DFT results

[DFT-PBEsol] TiPtNi2Si4 (#6), -3% uniaxial strain along [001], other dimensions held: electronic DOS in a window of about ±0.2 eV centered on the Fermi energy = 0.562 states/eV per atom
[r2SCAN+rVV10] C6H18Cr2N12 (#148), +1.6% uniaxial strain along [1-100] (remark: doubtful): CBM effective mass = 3.76 m_e
[evGW@r2SCAN] Rb2TaSBr5 (#107), on the lattice of Cs2TaSBr5: calculated smallest valence-to-conduction band gap at the same k-point = 5.053 eV
[DFT-r2SCAN] Na5AgAs2S8 (#6) (remark: doubtful): hole effective mass (harmonic mean over directions) = 3.017 m_e
[r2SCAN+rVV10] SrIr2Si2 (#139), +1.5% uniaxial strain along [100]: electronic DOS in a window of about ±0.2 eV centered on the Fermi energy = 0.244 states/eV per atom
[DFT-PBEsol] YCo2P2 (#129): electronic DOS in a window of about ±0.2 eV centered on the Fermi energy = 0.572 states/eV per atom, DOS spin polarization near E_F = 14.51 %, highest spin moment of any atom = 0.352 μB
[HSE06+D3] C6H12S2 (P-1), at 1 GPa: largest S–ligand distance in the first coordination shell = 1.789 Å, relative volume variation = -8.973 %
[PET-OMat-S (machine-learned potential)] Pt5Ni4Ag (#123): Hill-averaged shear modulus G_H = 69.07 GPa, Young's modulus (Voigt–Reuss–Hill average) = 185.3 GPa, single-crystal elastic constant C11 = 317.7 GPa, single-crystal elastic constant C12 = 127.9 GPa, single-crystal elastic constant C13 = 158.7 GPa, single-crystal elastic constant C33 = 233.0 GPa